{"formula": "4H-CSi", "case": "Rh on the Si site, 4H polytype, charge -2, spin 3/2, on the hexagonal site of Si, about C3v symmetry, nucleus: C with 3 Si at 1.82 Å and 1 Rh at 2.09 Å, 2.09 Å from the atom with the most spin", "xc": "HSE06", "¹³C Fermi contact term a [MHz]": 6.18, "¹³C anisotropic hyperfine parameter b (A∥ = a + 2b) [MHz]": 3.49, "local spin population from Voronoi analysis [electrons]": 0.157, "s-orbital spin population in the atom's PAW sphere [electrons]": 0.004, "p contribution to the site's PAW-sphere spin magnetisation [electrons]": 0.057}
{"formula": "C", "sg": "Fd-3m", "case": "complex of substitutional N and substitutional Be, charge 0, spin 1/2, about Cs symmetry, nucleus: C with 3 C at 1.50 to 1.53 Å and 1 Be at 1.64 Å, 2.7 Å from the atom with the most spin, mean of 2 alike", "xc": "PBEsol on HSE06 geometries", "¹³C Fermi contact term a [MHz]": 13.5, "¹³C anisotropic hyperfine parameter b (A∥ = a + 2b) [MHz]": 8.26, "local spin population from Voronoi analysis [electrons]": 0.064}